Simulation summary

Q: What does rev-vdW-DF2 give for C7H6N4Te in No. 2?
A: The calculated smallest direct gap is 1.706 eV.

Task: estimate the optPBE-vdW result for BiIn2Pd6Sb in No. 187.
Answer: density of states within about 0.2 eV of the Fermi level 0.563 states/eV per atom